First-principles data

Calculations on Nd₄Ti₃O₁₂ (space group R3̄) with DFT (r2SCAN) (remark: 4f moments left out) yield a net magnetization of 0.0 μB per atom. Calculations on the (013) face of Th₂Te₃ (space group Pnma) with r2SCAN+rVV10 yield a WF of 3.3 eV. With DFT (r2SCAN), we obtain for ordered W₀.₇₅Mo₀.₂₅ (space group Fm3̄m) an enthalpy of formation of 0.0 eV/atom. With hybrid DFT (HSE06), we obtain for GdWN₃ (space group Pna2₁) a calculated band gap of 2.0 eV.